{"compound": "clean Re(0001) single-crystal surface", "system": "ordered monolayer of the phosphonic acid C10H6F17O3P (R-PO(OH)2 → RPO3H* + ½ H2, R = 1H,1H,2H,2H-perfluorodecyl)", "method": "BEEF-vdW on rev-vdW-DF2 geometries", "remark": "this kind of calculation missed its lab check", "molecular areal density of lowest energy per molecule (candidates 2.54, 3.05 and 3.81) [molecules/nm²]": 3.05}
{"compound": "clean Rh(111) single-crystal surface", "system": "ordered monolayer of the phosphonic acid C12H27O3P (R-PO(OH)2 → RPO3* + H2, R = dodecyl)", "method": "rev-vdW-DF2", "remark": "this kind of calculation missed its lab check", "molecular areal density of lowest energy per molecule (candidates 3.22, 4.02 and 4.6) [molecules/nm²]": 4.02}